Calculated properties

- Ta2NbGa2 [P4/mbm]: r2SCAN+SOC volume per atom 17 A^3/atom
- Cu-Sn compound Cu8Sn [I4/mmm]: DFT (PBEsol) volume per atom 12 A^3/atom
- In2AlGaSe3Te [Pm]: HSE06+D3(BJ) volume per atom 27 A^3/atom
- NiAsO4 [I41md]: DFT (r2SCAN) volume per atom 9 A^3/atom